Simulation summary

With r2SCAN, we obtain for Pt migration by the interstitial mechanism in HfSiO4 [I41/amd] (path: the lowest for long-range travel along one line, charge +2) (remark: not checked against measurements) a lowest principal value of the elastic dipole difference, saddle point minus orientation-averaged ground state (positive = expansive) of -3.4 eV, an intermediate principal value of the saddle-point elastic dipole tensor relative to the orientation-averaged ground state (positive = expansive) of 0.7 eV and a ΔP_max, largest principal elastic dipole of the transition state after subtracting the orientation-averaged ground-state dipole (positive for dilatation of the crystal) of 3.0 eV.